Simulation summary

## HfGe₂O₆ (space group C2/c), (110) facet, GeO₂-terminated, with O beneath, from the bulk band edges
DFT-r2SCAN results
electron affinity: 3.5 eV

## Tl₃V₅O₁₄ (space group P31m), (101̄0) facet, O-terminated, with Tl beneath, from the bulk band edges
DFT-r2SCAN results
electron affinity: 5.3 eV

## W₂B (ditungsten boride) (space group I4/mcm), (001) facet, terminated by a half-occupied layer of B, with 2 W beneath
DFT-r2SCAN results
Δz of surface B (positive away from the slab center): -0.47 Å

## cubic indium phosphide (space group F4̄3m), point defect Pb_In
r2SCAN+rVV10 with HSE06 band edges results
remark: further charges may be stable
number of unpaired electrons in the +1 charge state: 0.00
number of unpaired electrons in the 0 charge state: 1

## ZnBe₃Te₄ (space group P4̄3m), point defect Vac_Te, growth conditions most conducive to defect formation
r2SCAN with HSE06 band edges results
remark: further charges may be stable
formation energy at the VBM for charge state -4: 12.86 eV

## C₁₈H₆F₆N₂O₄ (space group P2₁/c)
r2SCAN+rVV10 results
formation energy relative to the convex hull: 259 meV atom⁻¹
cohesive energy per atom: 5.52 eV atom⁻¹
crystallographic density Dx: 1.92 g/cm^3

## β-strontium cyanamide, point defect Srᵢ, growth conditions most conducive to defect formation
r2SCAN with HSE06 band edges results
remark: further charges may be stable
formation energy with the Fermi level at midgap: 1.15 eV

## Y2O3, C migration by the interstitial mechanism, bixbyite, charge -2
DFT-r2SCAN results
remark: this method missed its lab check
diffusion barrier along [0 1 0]: 1.64 eV

## YGaF6 (space group Fm-3m), (100) surface, ending in F over YGaF4, from the bulk band edges
DFT-r2SCAN results
electron affinity: 3.9 eV

## Li₂HfO₃ (lithium hafnate) (space group C2/c), point defect Nb_Hf
DFT-HSE06 results
(0/+) level relative to the valence band maximum: 4.11 eV
donor ionization energy (0/+): 1.91 eV
acceptor ionization energy (-/0): 4.72 eV
(-/0) level's depth below the conduction band minimum: 1.30 eV
(2-/-) level relative to the valence band maximum: 5.36 eV
(2-/-) level's depth below the conduction band minimum: 0.65 eV

## IrSb (space group P6₃/mmc), (0001) facet, terminated by a half-occupied layer of Sb, with Ir beneath
DFT-r2SCAN results
vacuum work function: 5.0 eV

## stannite Cu2ZnGeS4 (space group I-42m), self-trapped hole
DFT-r2SCAN results
remark: no self-trapped carrier was found
energy gain of the trapped state over the delocalized state: 0.00 eV